compound & symmetry & case & method & remark & result \\
\hline
monoclinic HfO₂ & - & Feᵢ migration, path: the lowest for long-range travel, charge +3 & PBEsol & a change of spin could lower the barrier; a rival form or path lies close; not checked against measurements & migration volume (positive if pressure raises the barrier) 7.1 Å³ \\
CuAu-type In₀.₅Ga₀.₅As & - & Crᵢ migration, an ordered alloy, path: the lowest for long-range travel within one plane, charge +1 & HSE06 & a rival form or path lies close; not checked against measurements & migration volume (positive if pressure raises the barrier) 4.8 Å³; dE_m/dε for in-plane biaxial strain, (001) plane (ε > 0 in tension) -23 meV/%; smallest (signed) strain coefficient of the migration barrier over all orientations, uniaxial tension along tetragonal [100] -14 meV/%; max. dE_m/dε over orientations (uniaxial stress ∥ [100], tetragonal cell, tensile ε > 0) -9 meV/% \\
C54 TiSi₂ & No. 70 & Cᵢ migration, path: the lowest for long-range travel along one line & PBEsol & a rival form or path lies close; not checked against measurements & migration volume (positive if pressure raises the barrier) 5.9 Å³; dE_m/dε for in-plane biaxial strain, (001) plane (ε > 0 in tension) -268 meV/%; strain derivative of the migration barrier for uniaxial stress along [100] (tensile strain positive) -81 meV/% \\
4H-SiC & - & Taᵢ migration, path: the lowest for long-range travel within one plane, charge 0 & PBEsol & a rival form or path lies close; not checked against measurements & migration volume (positive if pressure raises the barrier) 3.5 Å³ \\